Simulation summary

## otherwise H-passivated Si(001)-(2×1) surface, band of the antisymmetric Ge-H stretch of GeH3 bonded to Ge (4 modes per cell) at the reacting site after the step Ge2H6(g) → GeH3* + GeH3* (at the two atoms of one dimer (bare Ge and bare Ge)), 2.4 nm² surface cell
PBEsol results
remark: not checked against measurements; the product may have lower forms; rough, from few k-points
IR intensity per cell summed over both in-plane directions: 520 km/mol

## amorphous In-Ga-Zn oxide (In:Ga:Zn = 3:1:1), In atom (bonded to 5 O at 2.09 to 2.21 Å), defect-free, quenched sample 4
LAK on r²SCAN geometries results
remark: such values missed their lab check, which had only other elements; a learned potential made the glass
¹¹⁵In nuclear quadrupole coupling constant (C_Q): 229 MHz

## monoclinic hafnium dioxide (P21/c), H in an interstitial position adjacent to a Sr-on-Hf substitution, N↑ − N↓ equivalent to 1 μB at q = +2 and 0 μB at q = +1, higher-lying local minimum at q = +1
DD-r²SCAN results
remark: such values missed their lab check
classical (Franck-Condon) emission energy for radiative electron capture at charge +2: 4.29 eV

## atomic Ru adsorbed on Ru(10-15)
rev-vdW-DF2 results
remark: this method missed its lab check
formation energy relative to Ru(s): 0.42 eV

## amorphous MoO3 with 4.1 OH per nm² (a model of molybdenum's native oxide), reaction OH* + aniline → NHPh* + H2O, 1.46 nm² cell, gas at 10 Pa
transition-state theory on optB88-vdW//r²SCAN+rVV10 results
remark: r2SCAN+rVV10 missed its lab check on sticking probabilities; an electron probably moves on adsorption; an upper limit; one patch of a glass that a learned potential made; the adsorbed molecule is an ion; with estimated vibrations
log10 of the net rate per site in s⁻¹ at 150 °C, for this reaction in the absence of competing ones: -4.2
log10 of the net rate per site in s⁻¹ at 250 °C, for this reaction in the absence of competing ones: -3.3
log10 of the net rate per site in s⁻¹ at 350 °C, for this reaction in the absence of competing ones: -2.9
log10 of the net rate per site in s⁻¹ at 450 °C, for this reaction in the absence of competing ones: -2.5

## bare TiN(100), reaction [C4H10O3P]* + Ru(tmm)(CO)3 → [C4H10O3P]Ru(tmm)(CO)2* + CO (Ru(tmm)(CO)3 = tricarbonyl(trimethylenemethane)ruthenium) at a full inhibitor layer of butylphosphonic acid (bound by BuPO3H2 → PC4H10O3* + ½ H2; 5.6 per nm²), 1.78 nm² cell
r²SCAN+rVV10 results
remark: not checked against measurements; from a constrained structure, not a true saddle; its electronic state is in doubt
activation barrier relative to the adsorbed state: 9.23 eV

## reaction Ru(CO)3(PH3)(g) → Ru(CO)3(g) + PH3(g)
ωB97M-V//ωB97X-D3(BJ) results
remark: not checked against measurements
D_0: 1.49 eV

## In-Ga-O in the amorphous phase (In:Ga at. ratio 3:1), O atom (bonded to 2 In and 1 Ga; 3.16 Å from the defect) at an O vacancy holding two H (charge +2; as one H on metal and a hydroxyl; the missing O was bonded to 3 In; nearest metals In at 1.8 Å, In at 2.2 Å, In at 2.3 Å, In at 3.7 Å and In at 3.7 Å)
LAK on r²SCAN geometries results
remark: such values missed their lab check; a learned potential made the glass
¹⁷O C_Q: 4.46 MHz